Simulation summary

pyrochlore Lu2O7Ti2
functional: PBEsol
onset of strong absorption (10 per μm): 3.057 eV
reflectance at 589 nm: 19.92 %
refractive index at 589 nm: 2.612
extinction coefficient at 589 nm: 0.000
refractive index at 193 nm: 2.909

La6PtSe5 (C2/m), Zr substituting for La (site 1 of 2), 1 in 18
functional: r²SCAN
density of states within about 0.4 eV of the Fermi level: 0.587 states/eV per atom

ordered HfCuSn0.5Si0.5P (P-4m2)
functional: HSE06
calculated band gap: 0.00 eV

Sc2FeAu (P4/mmm), neutral Sc-on-Fe antisite, 32-atom cell
functional: BEEF-vdW
density of states within about 0.4 eV of the Fermi level: 0.697 states/eV per atom

ordered YAgSe0.25S0.75Te (Cm)
functional: MACE-MPA-0 (machine-learned potential)
bulk modulus: 54 GPa

Ta4CuTe4Se4 (I-4m2), neutral B interstitial, 26-atom cell
functional: HSE06
density of states within about 0.4 eV of the Fermi level: 0.208 states/eV per atom

Cl4Cs2I2Te (101) surface (I4/mmm), 12.5 Å thick film
functional: optPBE-vdW
remark: doubtful: it includes the strain energy of another functional's geometry
surface energy: 0.15 J/m2

Ba2IrO4 (I4/mmm), Rb-for-Ba substitution (Rb_Ba), 1 out of 10
functional: MACE-MPA-0 (machine-learned potential)
substitution energy: 2.69 eV

CHfNZr (P3m1)
functional: HSE06
density of states within about 0.2 eV of the Fermi level: 0.206 states/eV per atom

ordered PuSb0.5P0.5 (P4/mmm)
functional: PBEsol+SOC
density of states within about 0.4 eV of the Fermi level: 2.599 states/eV per atom
largest spin moment on one atom: 4.565 μB
largest orbital moment on one atom, in size: 3.087 μB

CoFePt2 (010) surface (Cm), 8.0 Å thick film
functional: PBEsol
work function: 4.79 eV

CrSe8V3 (R-3m)
functional: rVV10
remark: without LO-TO splitting
highest zone-center phonon: 314 cm-1

AgAuSn (F-43m), (110) surface, 6.8 Å film
functional: r2SCAN+SOC
remark: doubtful: it includes the strain energy of another functional's geometry
surface energy: 0.78 J/m2

AlCu2Pt3Ti4 (Amm2)
functional: PBEsol
density: 10.73 g/cm³
mean distance to the nearest neighbour: 2.660 Å
lattice constant a: 3.914 Å
lattice constant b: 3.909 Å
lattice constant c: 18.82 Å
mean distance from Al to its 12 nearest neighbours: 2.729 Å

Al8TaTi3 (Amm2), Ag-for-Ti substitution (Ag_Ti) (site 1 of 3), 1 out of 9
functional: r²SCAN
density of states within about 0.4 eV of the Fermi level: 0.396 states/eV per atom

As2Cd (P4_12_12)
functional: HISS
calculated band gap: 1.75 eV
experiment: As2Cd (tetragonal, I4122): band gap 1.0 eV

ordered Cd0.5Hg0.5Se0.5Te0.5 (P-4m2), Al-for-Cd substitution (Al_Cd), 1 out of 8
functional: HSE06
calculated widest gap near the Fermi level: 0.418 eV
calculated gap between filled and empty levels: 0.000 eV

Ag13Pd3 (Amm2), Au-for-Ag substitution (Au_Ag) (site 4 of 7), 1 out of 26
functional: PBEsol
substitution energy: -0.16 eV

As2SSc3 (001) surface (Immm), 11.3 Å thick film
functional: HSE06
density of states within about 0.2 eV of the Fermi level: 0.346 states/eV per atom

Be2Zr (11-20) surface (P6/mmm), 9.5 Å thick film
functional: HISS
density of states within about 0.2 eV of the Fermi level: 0.695 states/eV per atom

PSnSr4 (101) surface (P4/mmm), 13.1 Å thick film
functional: PBEsol
work function: 2.02 eV

B2 CoFe, Ag-for-Fe substitution (Ag_Fe), 1 out of 16
functional: PBEsol
density of states within about 0.4 eV of the Fermi level: 0.757 states/eV per atom
spin polarisation near the Fermi level: -58.18 %
net spin moment of the cell: 68.53 μB
largest spin moment on one atom: 2.764 μB

ordered SrMg0.5Zn0.5Bi2 (I-4m2)
functional: SevenNet-0 (machine-learned potential)
lowest optical phonon at the zone centre (negative if imaginary): 20.00 cm⁻¹

Al2MgS4 (I-42m)
functional: HSE06
density: 2.241 g/cm³
mean distance to the nearest neighbour: 2.293 Å
lattice constant a: 5.170 Å
lattice constant c: 11.45 Å
mean distance from S to its 3 nearest neighbours: 2.326 Å

In2GaAlTe4 (C2)
functional: r2SCAN+rVV10+SOC
remark: doubtful
hole mass (harmonic mean over directions): 0.642 m_e

CuO6Ta2 (100) surface (P-1), 10.9 Å thick film
functional: r2SCAN+rVV10
remark: not the ground state
largest spin moment on one atom: 0.702 μB

AlAu2Sc (110) surface (Fm-3m), 11.5 Å thick film
functional: r²SCAN
density of states within about 0.2 eV of the Fermi level: 0.472 states/eV per atom

Cs2AuH5 (I4mm), (100) surface, 6.2 Å film
functional: HSEsol
remark: doubtful: it includes the strain energy of another functional's geometry
surface energy: 0.14 J/m2

Se4SnZr (Cmc2_1), 2D sheet, N = 3 layers
functional: rVV10
electron affinity: 4.49 eV

CoPdNi2 (I-4m2), (100) surface, 3.6 Å film
functional: PBEsol
work function: 5.04 eV

AsAu2Ba2Sn (P-6m2), Ge-for-As substitution (Ge_As), 1 out of 4
functional: r2SCAN+SOC
density of states within about 0.4 eV of the Fermi level: 0.530 states/eV per atom

ordered Cs0.5Rb1.5CdSn (Pm), neutral Sn vacancy defect (v_Sn) (8-fold site), 32-site supercell
functional: B1WC
remark: doubtful
calculated widest gap near the Fermi level: 0.376 eV
calculated gap between filled and empty levels: 0.376 eV
net spin moment of the cell: 0.000 μB